Computed values

Formula & System & Theory & Result \\
\hline
the reactant complex of the gas-phase abstraction Pt(acac)2 + CH3 → Pt(CH3C(O)CHC(CH2)O)(acac) + CH4 & doublet; acac: acetylacetonate & ωB97X-D3(BJ) & d(C–H) for the bond broken by the reaction 1.10 Å; Mayer bond order of the C–H bond broken in the reaction 0.95; C-H bond distance (bond that forms during the reaction) 3.60 Å; C-H Mayer bond order (bond formed by the reaction) 0.00 \\
gas-phase abstraction Rh(MeCp)(chd) + O → Rh(cyclo[CH2CHCHCHCHCH])(MeCp) + OH & chd: 1,3-cyclohexadiene & ωB97X-D3(BJ) & length of the reacting C–H bond in the first reactant 1.11 Å; C–H Mayer bond order in the first reactant (reacting bond) 0.94; Hirshfeld charge q_Rh in reactant 1 0.33 e; Hirshfeld (stockholder) charge on the carbon atom at the site of reaction in the first reactant -0.08 e \\
transition state of the gas-phase abstraction Hf(N(CH3)2)4 + CH3 → Hf(CH3NCH2)(N(CH3)2)3 + CH4 & S = 1/2 pathway & ωB97X-D3(BJ) & breaking C–H bond length 1.27 Å; MBO(C–H) for the breaking bond 0.61; C-H distance (forming bond) 1.47 Å; Mayer bond order of the forming C-H bond 0.43 \\
pre-reaction complex for the gas-phase abstraction reaction Al(CH3)2Cl + NH2 → Al(CH2)(CH3)Cl + NH3 & calculated as a doublet & ωB97X-D3(BJ) & d(C–H) for the bond broken by the reaction 1.09 Å; Mayer bond order of the C–H bond broken in the reaction 0.95; N-H bond distance (bond that forms during the reaction) 3.18 Å; N-H Mayer bond order (bond formed by the reaction) 0.00 \\
bimolecular gas-phase abstraction step CH3 + Nb(CH3O)5 → CH4 + Nb(CH3O)4(HCHO) & - & ωB97X-D3(BJ) & length of the reacting C–H bond in the first reactant 1.10 Å; C–H Mayer bond order in the first reactant (reacting bond) 0.96; Hirshfeld charge q_Nb in reactant 1 1.00 e; Hirshfeld (stockholder) charge on the carbon atom at the site of reaction in the first reactant -0.03 e \\
transition state of the gas-phase abstraction Ru(CH2CHCHCH2)(PhEt) + F → Ru(cyclo[C(CHCH3)CHCHCHCHCH])(CH2CHCHCH2) + HF & doublet path; PhEt: ethylbenzene & ωB97X-D3(BJ) & breaking C–H bond length 1.36 Å; MBO(C–H) for the breaking bond 0.50; F-H distance (forming bond) 1.19 Å; Mayer bond order of the forming F-H bond 0.43 \\
entrance complex for the Nb(CH2)(CH3)2Cl2 + OH abstraction channel of the gas-phase O + Nb(CH3)3Cl2 reaction & total spin 1 & ωB97X-D3(BJ) & d(C–H) for the bond broken by the reaction 1.10 Å; Mayer bond order of the C–H bond broken in the reaction 0.93; O-H bond distance (bond that forms during the reaction) 3.11 Å; O-H Mayer bond order (bond formed by the reaction) 0.00 \\
the transition state of the gas-phase abstraction Nb(CH3)3Cl2 + CH3 → Nb(CH2)(CH3)2Cl2 + CH4 & doublet path & ωB97X-D3(BJ) & breaking C–H bond length 1.27 Å; MBO(C–H) for the breaking bond 0.54; C-H distance (forming bond) 1.41 Å; Mayer bond order of the forming C-H bond 0.49 \\
gas-phase abstraction Ti(CH3)2Cp2 + OH → Ti(CH2)(CH3)Cp2 + H2O & - & ωB97X-D3(BJ) & length of the reacting C–H bond in the first reactant 1.10 Å; C–H Mayer bond order in the first reactant (reacting bond) 0.91; Hirshfeld charge q_Ti in reactant 1 0.34 e; Hirshfeld (stockholder) charge on the carbon atom at the site of reaction in the first reactant -0.28 e \\